Simulation summary

Calculations on cleavage of the SiBr₂–F bond in gas-phase SiFBr₂ with ωB97M-V//ωB97X-D3(BJ) (remark: not checked against measurements) yield a bond dissociation energy at 0 K of 4.50 eV.
Calculations on a S_Nb center in Nb [Im3̄m] with r2SCAN yield a relaxation volume (216-site supercell) of -4.9 Å³, a distance from the defect atom to the nearest Nb atom of 2.50 Å, a displacement of the S defect atom from the center of its site of 0.54 Å and a Bader charge of the S defect atom of -1.31 e.
With r2SCAN+rVV10, we obtain for wurtzite Al₀.₈₃Sc₀.₁₇N containing 2.08 at.% indium relative to total cations (stress-free, one quasi-random Al39Sc8InN48 cell) a mean Born effective charge of N (perpendicular to c) of -2.65 e and a mean Born effective charge of N (along c) of -2.80 e.
Calculations on an In atom (with a share of the trapped electrons; neighbours O at 2.12, 2.16, 2.18, 2.25 and 2.48 Å; nearest metal In at 2.74 Å; 5.03 Å from the defect) at interstitial H (charge -1; as a hydroxyl; nearest metals In at 2.6 Å, Zn at 2.6 Å, In at 2.7 Å, In at 2.8 Å and Zn at 2.9 Å) in non-crystalline In–Ga–Zn oxide with [In]:[Ga]:[Zn] = 10:1:1 with LAK ΔSCF on r2SCAN geometries (remark: not checked against measurements; a learned potential made the glass; it may ionize in a larger cell; metals trap two of the electrons, and in HSE06 such forms are almost never as stable as charge +1; without the cell's charged background, about 0.2 eV higher per unit of positive charge) yield a core-level In 3d binding-energy shift (relative to its element's mean in the defect-free film) of -0.71 eV.
Calculations on an O atom (bonded to 1 In, 1 Ga and 1 Zn; 3.03 Å from the defect) at an O vacancy holding one H (charge +1; as H on metal; the missing O was bonded to 1 In and 3 Zn; nearest metals Zn at 1.9 Å, Zn at 2.0 Å, In at 2.0 Å, Zn at 2.8 Å and Zn at 3.3 Å) in InGaZnO₄ in the amorphous state with LAK on r2SCAN geometries (remark: such values missed their lab check; a learned potential made the glass; includes a lasting rearrangement of the glass) yield a quadrupole coupling C_Q of ¹⁷O of 3.87 MHz.
Calculations on a Zn atom (neighbours O at 1.95, 1.97, 2.03 and 2.12 Å; H at 2.11 Å; nearest metal Zn at 2.91 Å; 2.11 Å from the defect) at interstitial H (charge 0; as H on metal; nearest metals Zn at 1.8 Å, Zn at 1.8 Å, Zn at 2.1 Å, Zn at 2.4 Å and Ga at 3.0 Å) in amorphous In-Ga-Zn oxide (In:Ga:Zn = 1:3:6) with r2SCAN (remark: a learned potential made the glass; the structure isn't a minimum in HSE06; this form is never the stable one in HSE06) yield a net s spin on the atom (in its PAW sphere) of -0.002 electrons, a net p spin on the atom (in its PAW sphere) of -0.001 electrons and a net d spin on the atom (in its PAW sphere) of 0.012 electrons.
With optB88-vdW//rev-vdW-DF2, we obtain for the Langmuir–Hinshelwood step H* + Ti(CH₃CH(CH₃)O)(NH₂)* → CH₃CH(CH₃)OH* + Ti(NH₂)* on TiN(100) (N/Ti-terminated) (remark: this method puts whole depositions too far uphill) a reaction energy (each species adsorbed separately) of 2.16 eV.
With optB88-vdW on rev-vdW-DF2 geometries, we obtain for an ordered monolayer of the amine C18H39N (R-NH2 → RNH2*, R = octadecyl) on clean Cu(111) single-crystal surface (4.55 molecules per nm², 1 per cell) (remark: not checked against measurements) a reaction energy per molecule (from the uncoated surface and the gas, negative if favourable) of -2.65 eV.
Calculations on TiO₂ in the rutile structure ((110) film strained 50% of the way to the lattice of SnO2, space group Ima2, the ideal rutile cell's axes a ≤ b, single domain at 0 K and fixed strain) with PBEsol (remark: the same calculation in r2SCAN+rVV10 missed its lab check; the cell is polar, so this may be a frozen ferroelectric's response; its symmetry isn't settled; undoped rutile TiO2 comes out much too soft) yield a mean static permittivity of 135, a static permittivity normal to the film of 58.4, a static permittivity along a of 136, a static permittivity along b of 136 and a static permittivity along c of 133.
Calculations on interstitial In in amorphous SiO₂ (mean over cells' lowest sites) with HSE06 on r2SCAN geometries (remark: not checked against measurements; a learned potential made the glass) yield a transition level above valence band (+3/+1) of 0.87 eV and a transition level above valence band (+1/0) of 5.80 eV.
With ωB97M-V//ωB97X-D3(BJ), we obtain for the gas-phase dissociative ionization e⁻ + Si(NHSiMe3) → Si⁺ + NHSiMe3 + 2 e⁻ (remark: not checked against measurements) a thermochemical threshold energy at 0 K of 12.52 eV.
Calculations on an O atom (bonded to 4 Zn; 3.79 Å from the defect) at interstitial H (charge -1; as a hydroxyl; nearest metals In at 2.3 Å, In at 2.7 Å, Zn at 2.8 Å, In at 2.8 Å and Zn at 3.0 Å) in amorphous InZnO_x (In/Zn = 1/1) with HSE06 on r2SCAN geometries (remark: such values missed their lab check; a learned potential made the glass; it may ionize in a larger cell; metals trap two of the electrons, and in HSE06 such forms are almost never as stable as charge +1; includes a lasting rearrangement of the glass) yield a quadrupole coupling C_Q of ¹⁷O of 1.94 MHz.